DFT results

According to HSE, an O vacancy (charge +1; the missing O was bonded to 3 In and 1 Ga; nearest metals In at 2.3 Å, Ga at 2.3 Å, In at 2.4 Å, In at 2.5 Å and In at 3.6 Å) in underdense amorphous InGaZnO4 of density 4.75 g/cm³ (remark: not checked against measurements; a learned potential made the glass) has an energy measured from the midpoint of the two neighbouring charge states' energies (never thermodynamically stable if positive) of 1.62 eV.